[PBE] tetragonal Cu2PbSnTe4 (I-4) (remark: doubtful: it includes the strain energy of another functional's geometry): enthalpy of formation = -0.10 eV per atom
[HSE06] hexagonal aluminium nitride (P-6m2), at 3 GPa: calculated energy band gap = 1.23 eV [measured: AlN (wurtzite, P63mc) at ambient pressure: band gap = 5.9 eV (300 K)]